Calculated properties

[DFT (LDA)] TiS2 (titanium disulphide), sheet, lattice fixed to that of SnS2: ionization potential = 6.4 eV